First-principles data

At the r²SCAN level, the 193Ir Mössbauer spectrum of CuCrIrO6 (space group Cc) shows a δ_IS (Ir, rel. to Ir metal) of 0.44 mm/s.
At the r²SCAN level, the 193Ir Mössbauer spectrum of La2IrAu3Ga4 (space group P-4m2) shows a δ_IS (Ir, rel. to Ir metal) of -0.01 mm/s.
According to r²SCAN, the 193Ir Mössbauer spectrum of V2IrPd5 (space group Amm2) has a δ_IS (Ir, rel. to Ir metal) of 0.72 mm/s.
According to r²SCAN, the 193Ir Mössbauer spectrum of K2NaIrH6 (space group Fm-3m) has a δ_IS (Ir, rel. to Ir metal) of -0.01 mm/s and a ΔE_Q(Ir) of 0.00 mm/s.
At the r²SCAN level, the 193Ir Mössbauer spectrum of Zr3NiIr2Zn2In (space group Amm2) shows a δ_IS (Ir, rel. to Ir metal) of 1.77 mm/s.
At the r²SCAN level, the 193Ir Mössbauer spectrum of LaIrIn4 (space group Cmcm) shows a δ_IS (Ir, rel. to Ir metal) of -0.14 mm/s.
According to r²SCAN, the 193Ir Mössbauer spectrum of HfTiFe2Ir2Al2 (space group P-4m2) has a δ_IS (Ir, rel. to Ir metal) of 0.93 mm/s.
According to r2SCAN+rVV10, the 193Ir Mössbauer spectrum of Rb2IrBrCl5 (space group I4mm) has a δ_IS (Ir, rel. to Ir metal) of -1.13 mm/s.
According to r²SCAN, the 193Ir Mössbauer spectrum of Sr2RhIrO6 (space group C2/m) has a δ_IS (Ir, rel. to Ir metal) of -0.48 mm/s.
At the r²SCAN level, the 193Ir Mössbauer spectrum of RhIrCu (space group P63mc) shows a δ_IS (Ir, rel. to Ir metal) of 0.42 mm/s.
According to r²SCAN, the 193Ir Mössbauer spectrum of MgNiIrIn (space group F-43m) has a δ_IS (Ir, rel. to Ir metal) of -0.28 mm/s.
According to r²SCAN, the 193Ir Mössbauer spectrum of LaIr4Ge6 (space group I-42m) has a δ_IS (Ir, rel. to Ir metal) of -0.29 mm/s.
According to r²SCAN, the 193Ir Mössbauer spectrum of Y4Rh2IrCu (space group P4/mmm) has a δ_IS (Ir, rel. to Ir metal) of 1.85 mm/s.
According to r2SCAN+rVV10, the 193Ir Mössbauer spectrum of Rb4IrSbCl12 (space group P4/mmm) has a δ_IS (Ir, rel. to Ir metal) of -1.72 mm/s.
According to r²SCAN, the 193Ir Mössbauer spectrum of Hf2TiNiIr2Al3 (space group Amm2) has a δ_IS (Ir, rel. to Ir metal) of 1.49 mm/s.
According to r²SCAN, the 193Ir Mössbauer spectrum of SrIrAl4 (space group Cmcm) has a δ_IS (Ir, rel. to Ir metal) of 1.27 mm/s.
At the r²SCAN level, the 193Ir Mössbauer spectrum of Ni2IrSn4 (space group C2/m) shows a δ_IS (Ir, rel. to Ir metal) of -0.36 mm/s.
According to r²SCAN, the 193Ir Mössbauer spectrum of Nb3V3Ir2 (space group R32) has a δ_IS (Ir, rel. to Ir metal) of 1.99 mm/s.
According to r²SCAN, the 193Ir Mössbauer spectrum of LaIr4In6 (space group I-42m) has a δ_IS (Ir, rel. to Ir metal) of -0.41 mm/s.
According to r²SCAN, the 193Ir Mössbauer spectrum of La8Rh2IrPt (space group P2/m) has a δ_IS (Ir, rel. to Ir metal) of 3.75 mm/s.
According to r²SCAN, the 193Ir Mössbauer spectrum of PuRhIrGe2 (space group I-4m2) has a δ_IS (Ir, rel. to Ir metal) of -0.47 mm/s.
According to r2SCAN+rVV10, the 193Ir Mössbauer spectrum of NaTl2IrCl6 (space group Fm-3m) has a δ_IS (Ir, rel. to Ir metal) of -1.98 mm/s and a ΔE_Q(Ir) of 0.00 mm/s.
According to r²SCAN, the 193Ir Mössbauer spectrum of Ti5Rh4Ir (space group P4/mmm) has a δ_IS (Ir, rel. to Ir metal) of 1.35 mm/s.
At the r²SCAN level, the 193Ir Mössbauer spectrum of Ti2RuIr (space group P4/mmm) shows a δ_IS (Ir, rel. to Ir metal) of 1.55 mm/s.
At the r2SCAN+rVV10 level, the 193Ir Mössbauer spectrum of La6IrBr10 (space group P-1) shows a δ_IS (Ir, rel. to Ir metal) of 3.63 mm/s.
According to r²SCAN, the 193Ir Mössbauer spectrum of CaYIrAg (space group P4mm) has a δ_IS (Ir, rel. to Ir metal) of 1.61 mm/s.
According to r²SCAN, the 193Ir Mössbauer spectrum of ZrIr2Zn (space group P4/mmm) has a δ_IS (Ir, rel. to Ir metal) of 0.19 mm/s.
At the r²SCAN level, the 193Ir Mössbauer spectrum of K2Ir(NH3)Cl5 (space group Pnma) shows a δ_IS (Ir, rel. to Ir metal) of -1.87 mm/s.
At the r²SCAN level, the 193Ir Mössbauer spectrum of Fe3Ir2 (space group C2/m) shows a δ_IS (Ir, rel. to Ir metal) of 0.78 mm/s.
According to r²SCAN, the 193Ir Mössbauer spectrum of SrIrO3 (space group Cmcm) has a δ_IS (Ir, rel. to Ir metal) of -0.84 mm/s.
According to r²SCAN, the 193Ir Mössbauer spectrum of Co4Rh3Ir2 (space group C2/m) has a δ_IS (Ir, rel. to Ir metal) of 0.73 mm/s.
At the r²SCAN level, the 193Ir Mössbauer spectrum of Sc2NiIr (space group Fm-3m) shows a δ_IS (Ir, rel. to Ir metal) of 2.27 mm/s and a ΔE_Q(Ir) of 0.00 mm/s.